First-principles data

## (001) CrB-type TaB surface, d_slab = 7.9 Å
WC results
E_vac − EF: 3.71 eV
experimental value: TaB (Cmcm): work function 2.9 eV